Calculated properties

Cu2LiS4Sb (space group Pc, monoclinic)
functional: DFT (PBEsol)
average distance from Cu to its 4 nearest neighbors: 2.270 Å
average distance from Li to its 4 nearest neighbors: 2.404 Å

AgCeCuK2S4 (space group Cm, monoclinic)
functional: DFT (r2SCAN)
average distance from Cu to its 4 nearest neighbors: 2.473 Å
average distance from Ag to its 4 nearest neighbors: 2.552 Å

AgCuHgS4Si (space group Pc, monoclinic)
functional: hybrid DFT (HSE06)
average distance from Cu to its 4 nearest neighbors: 2.338 Å
average distance from Ag to its 4 nearest neighbors: 2.554 Å

AgCuS4SiZn (space group Pc, monoclinic)
functional: hybrid DFT (HSE06)
average distance from Cu to its 4 nearest neighbors: 2.339 Å
average distance from Ag to its 4 nearest neighbors: 2.539 Å

Ag3Cd2CuS4Si2Te4 (space group C2, monoclinic)
functional: hybrid DFT (HSE06)
average distance from Cu to its 4 nearest neighbors: 2.506 Å
average distance from Ag to its 4 nearest neighbors: 2.669 Å

CuAg3O4 (space group Fmmm)
functional: DFT (r2SCAN)
average distance from Cu to its 4 nearest neighbors: 1.868 Å

CuS4W (space group C2/c, monoclinic)
functional: r²SCAN+rVV10
average distance from Cu to its 4 nearest neighbors: 2.255 Å

Ag3CuS8Sb4 (space group Pm, monoclinic)
functional: hybrid DFT (HSE06)
average distance from Cu to its 4 nearest neighbors: 2.354 Å
average distance from Ag to its 4 nearest neighbors: 2.579 Å

CuAgCl8 (space group C2)
functional: r²SCAN+D3(BJ)
average distance from Cu to its 4 nearest neighbors: 2.230 Å

FeCu3Sb4Te4 (space group Pm)
functional: DFT (PBEsol)
remark: not the ground state
average distance from Cu to its 4 nearest neighbors: 2.526 Å
average distance from Fe to its 4 nearest neighbors: 2.491 Å

Ag3CuP4Se4 (space group Pm, monoclinic)
functional: DFT (r2SCAN)
average distance from Cu to its 4 nearest neighbors: 2.380 Å
average distance from Ag to its 4 nearest neighbors: 2.607 Å